Calculated properties

HfZr4AlN6 (space group Pm) by GGA-PBEsol → density 8.056 g/cm³, mean nearest-neighbor separation 2.180 Å, unit cell dimension a 5.519 Å, unit-cell edge length b 3.148 Å, c 7.764 Å, lattice angle β of the conventional cell 90.22 degrees